Computed values

## CrMn2O6Sb (#146)
r2SCAN+U results
computed energy gap: 2.21 eV

## Mg2IrCu3 intermetallic (#166)
DFT-PBEsol results
volumetric mass density: 8.33 g/cm^3
energy relative to the most stable decomposition products: -15 meV/atom
density of states at the Fermi level: 0.44 per eV per atom